Computed values

1. monoclinic K2PbCl4 (potassium lead chloride) (#12): r²SCAN average volume per atom 31.3 Å³/atom
2. trigonal TaNbInC (tantalum niobium indium carbide) (#164): OFR2 average volume per atom 15.5 Å³/atom
3. trigonal NaLi2LaBi2 intermetallic (#164): PBEsol average volume per atom 25.2 Å³/atom
4. Nb8Au (I4/mmm), +2% biaxial strain in the (001) plane: HSE06 average volume per atom 18.1 Å³/atom